DFT results

At the DFT-r2SCAN level, ZnGeO2 [P212121] shows an E_form of -1.47 eV/atom.

According to DFT-r2SCAN, YScO2(O2) [P2/c] has a net spin moment of 0.00 μ_B/atom.

At the the RPA on formation and cohesion (on r2SCAN's orbitals) level, BiCuSe2 [P3m1] shows a formation energy E_f at the RPA level of -0.32 eV/atom and an E_coh (RPA) of 2.95 eV/atom. Experiment gives BiCuSe2 (phase not stated) a formation enthalpy of -105.9 kJ/mol (298 K, EMF).

According to DFT-HSE06, PI3 [P63] has a computed energy gap of 2.94 eV.

According to PET-MAD, harmonic, on a structure that the potential relaxed and DFT didn't, Cu2HfO3 [C2] has a wavenumber of the lowest-lying q = 0 optical phonon computed with an ML potential (negative for an unstable mode) of 14 1/cm, a highest zone-centre mode wavenumber from an ML force field neglecting LO/TO splitting of 759 1/cm, a phonon ω_min over cell-doubling q (ML potential, < 0 if imaginary) of -49 1/cm, a wavenumber of the largest imaginary mode from a machine-learned force field (written as negative, 0 if absent) of -49 1/cm and a highest phonon frequency from a machine-learned interatomic potential of 771 1/cm.

At the DFT-r2SCAN level, SrIn2GeO6 [I41/acd] shows a computed energy gap of 2.52 eV.

According to DFT-r2SCAN, Ba3SrZn2Ir2O12 [Pn-3m] has a largest site-resolved magnetic moment of 1.12 μB, a magnetization of 0.00 T and an energy advantage of parallel spin alignment over the best alternative arrangement of -54 meV per magnetic atom.

According to DFT-r2SCAN, rock-salt rubidium fluoride has a calculated density of 3.88 g/cm^3, a decomposition energy ΔE_d (compound minus competing phases) of -527 meV/atom and a cohesive energy (E_coh) of 3.68 eV/atom. Experimentally, RbF (Fm-3m) has a density of 3.86 g/cm³ (halite type) and a cohesive energy of 3.68 eV per atom.